Computed values

Compound; Symmetry; Functional; Remark; YNbO4–AlNbO4 mixing energy (C2/c endmembers as reference) [meV atom⁻¹]
Nb2AlYO8; C2; LDA; doubtful: it includes the strain energy of another functional's geometry; 69.78